Calculated properties

GGA-PBEsol gives Rb3TaSeTe3 in R3m (remark: without LO-TO splitting) a top zone-centre optical mode of 280 1/cm.

HSE predicts that NbAu2Co in P4/mmm (remark: doubtful: the cell isn't fully relaxed) has an enthalpy of formation of 0.1 eV atom⁻¹.

SevenNet-l3i5 (machine-learned potential) predicts that ZnTaNi<sub>2</sub> in P4/mmm has a Voigt–Reuss–Hill shear modulus of 42.19 GPa, an aggregate Young's modulus Y (VRH) of 117.6 GPa, an elastic stiffness constant C<sub>11</sub> of 223.8 GPa, an elastic stiffness constant C<sub>12</sub> of 153.2 GPa, an elastic stiffness constant C<sub>13</sub> of 172.3 GPa and an elastic stiffness constant C<sub>33</sub> of 228.6 GPa.

r²SCAN gives IrCuAl<sub>2</sub> in Cmme (uniaxial strain ε = -2.4% along [010]) a density of electronic states g(E) within roughly 0.2 eV on either side of the Fermi level of 0.080 states/eV per atom, a strain energy of 7.615 meV per atom and a stress along the uniaxial loading direction (positive for tension) of -7.682 GPa.

SevenNet-0 (machine-learned potential) gives PtAuO2 in P2/m a bulk modulus of 78 GPa.

GGA-PBEsol gives SiSeO in P3<sub>1</sub> a m<sub>e</sub>* of 0.41 m0.

GGA-PBEsol predicts that HfFeAs in P-62m (remark: not the ground state) has a crystal density of 11.70 g cm⁻³, a mean nearest-neighbor separation of 2.513 Å, a unit-cell parameter a of 6.458 Å, a c lattice constant of 3.646 Å and a Hf-site bond length averaged over the 15 nearest neighbours of 2.958 Å.

LMBJ gives Y<sub>2</sub>BiSbO<sub>6</sub> in R3 a computed band gap of 4.5 eV.